First-principles data

Y₂RuB₆ (Pbam, No. 55)
functional: DFT (r2SCAN)
remark: metallic, and in good metals electrons carry most of the heat
bulk over shear modulus: 1.09
longitudinal sound speed: 8.79 km/s
transverse sound speed: 5.65 km/s
mean sound speed: 6.20 km/s
Debye temperature: 838 K
minimum lattice thermal conductivity: 2.3 W/(m K)

K₇Ag₃O₈ (P1, No. 1)
functional: DFT (r2SCAN)
distance to the next valence band: 0.03 eV

Pr₃Sn₅ (Cmcm, No. 63)
functional: DFT (r2SCAN)
energy of formation: -0.73 eV/atom

Sc5Pt9Si7 (P-6)
functional: DFT (r2SCAN)
mean Bader charge (Sc): 1.65 e
mean Bader charge (Pt): -1.52 e
mean Bader charge (Si): 0.77 e

Ba₂SmUO₆ (I4/m, No. 87)
functional: r2SCAN+U
volume: 17.0 Å³/atom

UPd₅Al₂ (I4/mmm, No. 139)
functional: DFT (r2SCAN)
electrons per atom (filled shells, Al 3p): 2.2
band centre from the Fermi level (filled shells, Al 3p): -4.17 eV

lead titanate (P2₁/c, No. 14)
functional: DFT (r2SCAN)
calculated least direct gap with spin-orbit coupling: 2.38 eV

Hf₃Zr₂Pt₂ (C2/m, No. 12)
functional: DFT (r2SCAN)
electrons per atom (filled shells, Hf 5d): 3.0
band centre from the Fermi level (filled shells, Hf 5d): -2.27 eV
electrons per atom (filled shells, Zr 4d): 3.0
band centre from the Fermi level (filled shells, Zr 4d): -1.52 eV
electrons per atom (filled shells, Pt 5d): 8.8
band centre from the Fermi level (filled shells, Pt 5d): -4.51 eV

Pt₁₂GaSn₃ (P4/mmm, No. 123)
functional: DFT (r2SCAN)
plasma frequency: 2.06 eV
rms Fermi velocity: 2.76 ×10⁵ m/s
resistivity times mean free path: 34.6 ×10⁻¹⁶ Ω m²
lowest plasma frequency: 1.30 eV
highest plasma frequency: 2.36 eV
resistivity times mean free path along best axis: 26.9 ×10⁻¹⁶ Ω m²

Co₃(PO₄)₄ (P2₁/c, No. 14)
functional: r2SCAN+U
energy of formation: -1.71 eV/atom

VNi₆Cu₂ (P-62m, No. 189)
functional: DFT (r2SCAN)
absorption of a small sphere in water (400 to 700 nm): 12 μm²/μm³
absorption of a small sphere in water (700 to 1350 nm): 3.4 μm²/μm³

Na₂TlYBr₆ (R3, No. 146)
functional: r2SCAN shifted to the HSE06 gap + spin-orbit coupling
refractive index at long wavelengths: 1.85
electronic permittivity: 3.42
refractive index at 589 nm: 1.90
birefringence at long wavelengths: 0.014
birefringence at 589 nm: 0.015
Abbe number: 22

magnesium indium oxide (Cm, No. 8)
functional: hybrid DFT (HSE06)
calculated band gap: 2.91 eV

Rb₇O₂Cl₃ (I4/mmm, No. 139)
functional: r2SCAN+rVV10 shifted to the HSE06 gap
calculated onset above band gap: 0.32 eV
onset of direct absorption at 10 per μm: 5.68 eV
direct absorption at 589 nm: 1.4 per μm
efficiency of an ideal solar cell 0.5 μm thick by direct absorption: 20.2 %

Ca₂Au₅Zn₄ (Immm, No. 71)
functional: DFT (r2SCAN)
electrons per atom (filled shells, Au 5d): 9.8
band centre from the Fermi level (filled shells, Au 5d): -4.84 eV
electrons per atom (filled shells, Zn 3d): 10
band centre from the Fermi level (filled shells, Zn 3d): -7.56 eV

Pt₂AlSn (P2₁/m, No. 11)
functional: DFT (r2SCAN)
resistivity times mean free path along worst axis: 18.8 ×10⁻¹⁶ Ω m²